Within DD-PBE0 on HSE06 geometries, Mn_Ga-Si_Ga in α-GaN (charge +1, spin 2, about Cs symmetry, nucleus: Ga with 4 N at 1.94 to 1.98 Å, 3.19 Å from the atom with the most spin) is found to have a CQ(⁶⁹Ga) of 8.69 MHz and a net spin within the atom's Voronoi cell of 0.005 electrons.